First-principles data

Sc2Se2S (C2/m), temperature: 300 / PET-OMAD, anharmonic (SCPH), on a structure that the potential relaxed and DFT didn't / anharmonicity measure σ^A at room temperature without zero-point motion (SCPH, machine-learned potential): 0.26